With r²SCAN+SOC, we obtain for a (0 0 1)-oriented Pd4Te surface (space group P-42_1c) (11.5 Å film) a D(E) averaged from about 0.2 eV below to about 0.2 eV above EF of 0.625 states/eV per atom.
With LDA, we obtain for a (1 0 0)-oriented Mg2LaSnGe surface (space group I4mm) (11.0 Å film) (remark: doubtful) a D(E) averaged from about 0.2 eV below to about 0.2 eV above EF of 0.526 states/eV per atom.